Computed values

Ge5Si4C (Imm2, no. 44), Ga atom occupying a Si lattice site (site 1 of 4), 1/20 substitution / PBEsol / density of states within about 0.4 eV of the Fermi level: 0.110 states/eV per atom